First-principles data

Task: estimate the r2SCAN with HSE06 band edges result for a silicon vacancy defect (Vac_Si) in BeMgP4Si2 in #82 (crystallographic site 2d, (x, y, z) = (0, 0.5, 0.75)).
Answer: zero phonon line (electron capture at charge +1) 1.31 eV, relaxation energy (electron capture at charge +1) 0.37 eV, mean phonon energy (electron capture at charge +1) 37 meV, lower bound on the Huang Rhys factor (electron capture at charge +1) 10.1, classical barrier to nonradiative capture (electron capture at charge +1) 0.59 eV and emission peak if radiative (electron capture at charge +1) 0.93 eV

Task: estimate the DD-RSH-CAM result for Cl on S's site in Cu2MoS4 in P-42m.
Answer: transition level above valence band (+1/0) 1.08 eV and transition level below conduction band (+1/0) 1.19 eV